HSE predicts that orthorhombic Sr5CaZn6 (010) (Cmmm, orthorhombic) (8.0-Å-thick slab) has a DOS within ~0.2 eV of E_F of 0.751 states/eV per atom.